Simulation summary

* Ge in place of one Ni atom 4.0 Å below the Ni/Si-terminated NiSi(111) surface, axes b < a < c: BEEF-vdW on rescaled rev-vdW-DF2 geometries (remark: the same calculation in rev-vdW-DF2 missed its lab check on pure metals) formation energy of substitutional Ge on the Ni site, referenced to solid Ge and ferromagnetic solid Ni 2.91 eV